1. Mg6In2N (space group P4/mmm), (001) surface: r²SCAN surface energy 0.85 J/m²
2. CaTiO2 (space group P6_3/mmc), temperature: 300: HSE06 phonon thermal conductivity along c at room temperature from Boltzmann transport calculations with the HSE06 hybrid functional 25.37 W m-1 K-1, HSE06 isotope effect P = κ_pure/κ_nat − 1 on the lattice thermal conductivity at room temperature 5.0 %
3. Ge3As2Te3 (space group R3m): HSE06 calculated band gap E_g 0.23 eV
4. Cs4HgCdSn2 (space group C2/m), (130) surface: r²SCAN+rVV10 surface energy 0.29 J/m²